Simulation summary

Task: estimate the r²SCAN with semicore states result for an O atom (bonded to 3 Ga and 1 Zn at 1.84 to 2.14 Å) in a-Ga-Zn-O (cation ratio Ga:Zn = 5:1) (quenched sample no. 7, free of defects) (remark: such values missed their lab check; a learned potential made the glass).
Answer: quadrupole coupling C_Q of ¹⁷O 2.99 MHz

Task: estimate the r²SCAN+rVV10 result for the reaction Sn-O + H2 → Sn-H + H-O of one molecule with one Sn-O bond in amorphous ZnSnO3 network (one typical bond, r(Sn–O) = 2.09 Å, CN(attacked Sn) = 6 O, CN(leaving O) = 2 Sn + 1 Zn, θ at O = 98°, 108° relative to the bond) (remark: this method missed its lab check on reaction energies; a learned potential made the glass; other bonds change too; the search is unsure in glasses with a metal; reducing the cations instead may be far more favourable).
Answer: reaction energy (from the free gas and the empty glass, negative if favourable) 1.69 eV

Task: estimate the PW6B95-D3(BJ)//ωB97X-D3(BJ) result for the reactant complex of the gas-phase ligand exchange Ti(CH3)2Cp2 + AlCl3 → Ti(CH3)Cp2Cl + Al(CH3)Cl2 (S = 0) (remark: not checked against measurements).
Answer: enthalpy at 298 K relative to the separated reactants -96.6 kJ/mol

Q: What does G0W0@r²SCAN + r²SCAN relaxation energies give for a K(B) center in zinc blende BP (F-43m) (remark: not converged with the cell's size; a charge may not be stable; not checked against measurements)?
A: The transition level above valence band (-1/-2) is 1.95 eV.

Task: estimate the r²SCAN on HSE06 geometries result for the (Ca(Al) + Y(Al)) complex in α-Al2O3 (R-3c) (charge 0, spin 1/2, about C1 symmetry, nucleus: Ca with 6 O at 2.04 to 2.47 Å, part of the defect, 2.47 Å from the atom with the most spin).
Answer: quadrupole coupling eQVzz/h of ⁴³Ca -5.90 MHz and net spin on the atom (in its Voronoi cell) -0.002 electrons

Q: What does r²SCAN ΔSCF give for the (Si(B) + V(B)) complex in zinc blende BN (charge -2, atom: N with 2 B at 1.46 Å and 1 Si at 1.61 Å, 1.6 Å from the defect) (remark: such values missed their lab check)?
A: The core-level N 1s binding-energy shift (relative to the perfect crystal) is -3.11 eV, the initial-state part of the N 1s shift (relative to the perfect crystal) is -3.32 eV and the final-state (screening) part of the N 1s shift (relative to the perfect crystal) is 0.21 eV.

Task: estimate the r²SCAN result for tungsten impurity atoms dissolved in Mo3Al (Pm-3n) (chemical potentials bounded by the elemental phases or spontaneous vacancy formation, competing compounds not considered) (remark: this method missed its lab check).
Answer: equilibrium activation energy of diffusion by Mo vacancies, from its most stable site (Mo-rich) 6.89 eV and equilibrium activation energy of diffusion by Mo vacancies, from its most stable site (Al-rich) 6.55 eV

Task: estimate the r²SCAN+rVV10 result for the reaction P-O + H2S → P-SH + H-O of one molecule with one P-O bond in borophosphosilicate glass with three B and two P to 14 Si (modelled as Si28B6P4O75) (at one 1.57 Å bond picked for a low transition state and for a low product, with the attacked P bonded to 4 O, and the leaving O to 1 P and 1 Si at an angle of 151° to the bond) (remark: the glass is a bond-switching model).
Answer: calculated gap of the cell at Γ (before the molecule comes) 5.78 eV, calculated gap of the cell at Γ (with the molecule beside it, before it reacts) 4.23 eV and calculated gap of the cell at Γ (in the product) 5.42 eV

Task: estimate the LAK on r²SCAN geometries result for an O atom (bonded to 2 In and 2 Zn; 3.18 Å from the defect) at an O vacancy (charge 0; the missing O was bonded to 1 In, 1 Ga and 1 Zn; nearest metals Ga at 1.4 Å, Zn at 1.6 Å, In at 2.1 Å, Zn at 3.3 Å and Zn at 3.4 Å) in amorphous indium gallium zinc oxide with an atomic ratio of In:Ga:Zn = 5:1:3 (remark: such values missed their lab check; a learned potential made the glass).
Answer: quadrupole coupling C_Q of ¹⁷O 2.92 MHz

Task: estimate the HSE06-D3(BJ)//r²SCAN+rVV10 result for the etch step (*N)3Si(NH2) + HF(g) + NH3(g) → (*N)2SiF(NH2) + *NH + NH3(g) (HF breaking the Si-N back bond, with NH3 as the proton's relay) on a-Si3N4 surface model with 4.3 NH2 sites and 4.3 NH sites per nm² (Si site, reactant r(Si-N) = 1.72, 1.75, 1.77, 1.77 Å, rupture of the 1.77 Å bond, A_cell = 1.16 nm²) (remark: not checked against measurements; one patch of a glass that a learned potential made; one site of one small amorphous model; the surface is metastable, as it has a lower form).
Answer: co-adsorption energy of both molecules before reaction (negative if bound) -1.59 eV

Q: What does r²SCAN+rVV10 give for calcium-doped Hf0.5Zr0.5O2, monoclinic P21/c polymorph, 6.25% cation-site substitution, 3.12% of O sites vacant as compensation (lattice-matched to the polar phase's (001) plane under 0% biaxial strain, own minimum-energy orientation, cation disorder from a single Hf15Zr15Ca2O62 SQS) (remark: not checked against measurements)?
A: The energy relative to the polar Pca21 film is -19.8 meV per formula unit.

Task: estimate the r²SCAN result for a Zn atom (bonded to 4 O; 2.85 Å from the defect) at an O vacancy (charge 0; the missing O was bonded to 2 In and 2 Zn; nearest metals Zn at 1.7 Å, In at 1.9 Å, In at 2.3 Å, Zn at 2.3 Å and Zn at 2.9 Å) in a-In-Zn-O (cation ratio In:Zn = 1:5) (remark: such values missed their lab check; a learned potential made the glass; it may ionize in a larger cell).
Answer: quadrupole coupling C_Q of ⁶⁷Zn -16.0 MHz and field-gradient asymmetry η 0.40

Task: estimate the RPBE on r²SCAN+rVV10 geometries result for Cd adatom on a free-standing 1T-ZrS2 monolayer containing a single top-layer S vacancy (remark: not checked against measurements; assumes that the spin changes freely).
Answer: barrier to pass through the sheet from where it lands (from above) 3.34 eV and barrier to pass through the sheet from where it lands (from below) 2.89 eV

Q: What does r²SCAN ΔSCF give for the O atom (of those within 4 Å) whose 1s level changes most at an O vacancy holding one H (charge -1; with two electrons trapped on metals) in a-Ga-Zn-O (cation ratio Ga:Zn = 1:5) (remark: not checked against measurements; a learned potential made the glass; some sites may ionize in a larger cell; some sites aren't minima in HSE06; most sites are probably less stable than at charge +1)?
A: The scatter (1σ) of the core-level O 1s binding-energy shift (over 25 sites) is 0.48 eV.

Task: estimate the r²SCAN-D4/SMD//B3LYP-D4 result for HF attack on Si(OH)3-CH2Si(OH)3 (a cluster representing SiC or SiCO) in water leading to Si–C cleavage (extra explicit waters: 3, etchant: 1 M, mechanism: associative) (remark: this method missed its lab check).
Answer: Gibbs energy barrier at 25 °C (largest rise from the reactants or any minimum reached first) 134.1 kJ/mol and log10 of the Eyring rate per bond in s⁻¹ (25 °C, 1 mol/L of etchant) -10.7

Q: What does GGA-PBEsol give for a random distribution of Sn on the Si sublattice of TiSi2 (Fddd) (defect-to-lattice-site ratio 2.9:100, corresponding to 4% of the silicon positions)?
A: The density is 4.39 g/cm³ and the volume change from the perfect crystal with as many sites (uncertain by 0.5 points or more) is 2.3 %.